With DFT-r2SCAN, we obtain for the (110) surface of Cd2Si2As3P [C2] (ending in half a plane of As over Cd) a surface energy γ̄ (mean of top and bottom surfaces) of 0.75 J m⁻², an E_CBM − ESS (lowest unoccupied surface state) of 0.48 eV and a mean tensile surface stress averaged over in-plane directions of 2.0 N/m.

With DFT-r2SCAN, we obtain for the (111) surface of C15 CaPt2 (top layer Pt, then Ca and, on the other side, top layer Ca, then 3 Pt) a surface energy γ̄ (mean of top and bottom surfaces) of 1.46 J m⁻² and a mean tensile surface stress averaged over in-plane directions of 2.6 N/m.

With r²SCAN+rVV10, we obtain for the (11-1) surface of CuGaTeSe [Cc] (ending in Cu over Se and, on the other side, ending in Te over Ga) a surface energy γ̄ (mean of top and bottom surfaces) of 0.57 J m⁻² and a mean tensile surface stress averaged over in-plane directions of 0.2 N/m.

Calculations on the (101) surface of Mg3Pd4In [I4/mmm] (top layer Pd, then Mg, Pd and In and, on the other side, top layer Mg, then Pd, Mg, Pd and In) with DFT-r2SCAN yield a surface energy γ̄ (mean of top and bottom surfaces) of 1.31 J m⁻² and a mean tensile surface stress averaged over in-plane directions of 1.2 N/m.

Calculations on the (110) surface of SrCoF5 [C2/c] (top layer F, then F and F and, on the other side, top layer F, then F and Sr) with r²SCAN+U yield a surface energy γ̄ (mean of top and bottom surfaces) of 0.61 J m⁻², an energy of occupied surface states above the valence band maximum of 0.37 eV and a mean tensile surface stress averaged over in-plane directions of 0.0 N/m.

Calculations on the (103) surface of Ba4Bi2O [I4mm] (ending in Bi over 2 Ba and, on the other side, ending in Ba over O) with r²SCAN+rVV10 yield a surface energy γ̄ (mean of top and bottom surfaces) of 0.77 J m⁻², an energy of occupied surface states above the valence band maximum of 0.34 eV, an E_CBM − ESS (lowest unoccupied surface state) of 0.42 eV and a mean tensile surface stress averaged over in-plane directions of 0.2 N/m.

With DFT-r2SCAN, we obtain for the (110) surface of Nb3Ir [Pm-3n] (top layer Nb, then Ir and, on the other side, top layer Nb, then Nb and Ir) a surface energy γ̄ (mean of top and bottom surfaces) of 2.95 J m⁻² and a mean tensile surface stress averaged over in-plane directions of 2.5 N/m.

Calculations on the (10-11) surface of V4Al23 [P6_3/mmc] (top layer 2 Al (out of 5 Al), then VAl2 and, on the other side, top layer 3 Al (out of 5 Al), then 3 Al, 2 Al, 2 V, VAl6, 2 V, 2 Al, 3 Al, 5 Al and VAl2) with DFT-r2SCAN yield a surface energy γ̄ (mean of top and bottom surfaces) of 1.51 J m⁻² and a mean tensile surface stress averaged over in-plane directions of 1.6 N/m.